Simulation summary

* monoclinic AgCuMg4In2S8 in Pm, #6: r2SCAN net magnetization 0.00 μ_B/atom
* monoclinic ordered NaHoSn0.5Ge1.5Te4 in Pm, #6: r2SCAN+rVV10 (remark: 4f moments left out) net magnetization 0.00 μ_B/atom
* SrCaO2 in I41/amd: r2SCAN net magnetization 0.00 μ_B/atom
* trigonal Mg2Mn2Ta2O9 in P-3c1, #165: HSE06 net magnetization 0.00 μ_B/atom
* monoclinic CuIn11W12O48 in Cm, #8: r2SCAN+U (remark: the magnetic order is undecided) net magnetization 0.14 μ_B/atom
* hexagonal NaReN2 in P-6m2, #187: r2SCAN net magnetization 0.00 μ_B/atom
* Ta2NbW6Os in P4/mmm: r2SCAN net magnetization 0.00 μ_B/atom
* trigonal Ba3HgNb2O9 in P-3m1, #164: r2SCAN net magnetization 0.00 μ_B/atom
* tetragonal Zn4CrON4 in I-4, #82: r2SCAN+rVV10 net magnetization 0.00 μ_B/atom
* CaYMgTaO6 in Pc: r2SCAN net magnetization 0.00 μ_B/atom
* tetragonal ZrZnGa22As24 in I-4m2, #119: r2SCAN net magnetization 0.00 μ_B/atom
* monoclinic SrAg7FeV7F48 in C2/m, #12: r2SCANh (remark: the magnetic order is undecided) net magnetization 0.06 μ_B/atom
* Bi3InO6 in Ia-3: r2SCAN net magnetization 0.00 μ_B/atom
* tetragonal Ni8Ir in I4/mmm, #139: r2SCAN net magnetization 0.80 μ_B/atom
* orthorhombic CdS in Imm2, #44: r2SCAN+rVV10 net magnetization 0.00 μ_B/atom
* tetragonal CsHf6Si10Te2 in P-4m2, #115: r2SCAN net magnetization 0.00 μ_B/atom
* tetragonal Hf3Ga2Ge2SiTe in I-4m2, #119: r2SCAN+rVV10 net magnetization 0.00 μ_B/atom
* tetragonal SnPBr in I41/a, #88: r2SCAN+rVV10 net magnetization 0.00 μ_B/atom
* triclinic ordered Ga2.5Al1.5F11 in P1, #1: r2SCAN+rVV10 net magnetization 0.00 μ_B/atom
* BaPdSe2 in Cmcm: r2SCAN net magnetization 0.00 μ_B/atom
* monoclinic Li2Cr2O7 in C2/m, #12: r2SCAN+rVV10 net magnetization 0.00 μ_B/atom
* GdIn31O48 in P1: r2SCAN (remark: the magnetic order is undecided) net magnetization 0.09 μ_B/atom
* trigonal NiCu6Zn8 in P-3m1, #164: r2SCAN net magnetization 0.00 μ_B/atom
* triclinic Ba5Bi7O18 in P1, #1: r2SCAN net magnetization 0.00 μ_B/atom